First-principles data

compound & space group & system & functional & remark & result \\
\hline
Nb2TiC3 & C2/m & (010) surface, 9.3 Å film & r2SCAN & - & mean nearest-neighbour distance 2.125 Å; distance between the top and bottom atomic planes of the slab 7.790 Å; separation of the closest pair of atoms 2.036 Å \\
tetragonal ordered SrCuSb0.75As0.25 & #107 & - & r2SCAN & - & crystallographic density Dx 5.808 g cm⁻³; mean nearest-neighbour distance 2.822 Å; unit-cell edge length a 6.452 Å; length of lattice vector c 14.35 Å; average distance between As and its 4 nearest neighbours 2.539 Å; average distance between Sb and its 4 nearest neighbours 2.823 Å \\
monoclinic Na2ZrSe3 & #12 & magnesium replacing sodium (site 1 of 3), 1 in 12 & HSE06 & doubtful & total magnetization of the cell 1 Bohr magnetons \\
PdSeO3 & - & neutral selenium vacancy in a sheet, 40-atom cell & r2SCAN & doubtful & E_vac − E_CBM 5.06 eV \\
tetragonal BaPt2As2 & #139 & - & MACE-MPA-0 (machine-learned potential) & - & Hill shear modulus 30.05 GPa; VRH-averaged elastic modulus E 80.83 GPa; elastic constant C11 121.3 GPa; elastic constant C12 60.70 GPa; elastic constant C13 68.49 GPa; elastic constant C33 149.7 GPa \\
monoclinic Pd3Au8(100) & #12 & 8.6 Å film & r2SCAN & - & calculated bandgap 0.00 eV \\
hexagonal BaPtBi(11-20) & #194 & 4.7 Å film & PBEsol & - & work function φ 3.56 eV \\
trigonal CsTlTe(11-20) & #156 & 14.9 Å film & PBEsol & - & E_vac − E_CBM 2.03 eV \\
tetragonal Y8Si5As & #82 & - & r2SCAN & - & unit-cell edge length a 8.776 Å; length of lattice vector c 8.783 Å \\
chalcopyrite CuAlTe2 & - & tin replacing tellurium, 1 in 16 & HSE06 & doubtful: it includes the strain energy of another functional's geometry & ΔE_sub 2.69 eV \\
Mg4ZrNb3N8 & R-3m & neutral Zr-on-Mg antisite (site 1 of 2), 32-atom cell, from the pure elements & r2SCAN & - & formation energy E_f -1.43 eV \\
rhombohedral MgPSe3 & #148 & free-standing 2D crystal, 3 layers & PET-OMat-S+D3(BJ) (machine-learned potential) & - & energy of cleavage 0.33 J/m² \\
trigonal ordered Ba0.5Ca0.5PtGa & #164 & - & OFR2 & - & electronic density of states near the Fermi level (within about 0.4 eV) 0.583 states/eV per atom \\
hexagonal HfAgZn & #189 & - & r2SCAN & without LO-TO splitting & highest phonon wavenumber at q = 0 (without LO–TO splitting) 185 cm⁻¹ \\
orthorhombic Mg2GeO4 & #70 & - & PBEsol & - & lowest Γ-point phonon frequency excluding acoustic modes (imaginary reported as negative) 27.51 cm⁻¹ \\
Ni3GeSi2 & - & slab model of the (001) surface, about 8 Å thick ({101} on the underlying tetragonal axes), with Pd for the outermost Ni & PBEsol & - & mean nearest-neighbour distance 2.332 Å; vertical distance between the top and bottom atoms 7.168 Å; nearest-neighbour distance from a substitution site to the rest of the slab 2.329 Å \\
hexagonal ordered V2In0.5Al0.5C(11-20) & #187 & 7.3 Å film & PBEsol & - & work function φ 3.87 eV \\
trigonal NbWSi2C4 & #156 & - & PET-OMat-S (machine-learned potential) & - & average volume per atom 12.1 Å³ per atom \\
ordered In0.25Ga0.75 & - & slab model of the (100) surface, about 8 Å thick ({110} on the underlying tetragonal axes), with Zn for the outermost Ga & PBEsol & - & work function φ 4.25 eV \\
Zr5CoPb3 & P63/mcm & - & HISS & - & electronic density of states near the Fermi level (within about 0.4 eV) 0.662 states/eV per atom \\
hexagonal Hf5CuSb3 & #193 & neutral hafnium-on-copper antisite defect, 36-atom cell, from the pure elements & HSE06 & doubtful: it includes the strain energy of another functional's geometry & formation energy E_f 3.17 eV \\
rhombohedral YZr2Co9 & #160 & neutral zirconium vacancy (16-fold site), 36-atom cell, from the pure elements & r2SCAN & doubtful & formation energy E_f 1.54 eV \\
PtAg3 & Pm-3m & (311) surface, 7.3 Å film & EAM (force field) & - & E_surf 1.43 J/m² \\
orthorhombic Ca2VN3 & #36 & - & M05-2X & - & calculated maximum gap around the Fermi energy 5.802 eV; calculated E_gap (HOMO-LUMO) 5.802 eV \\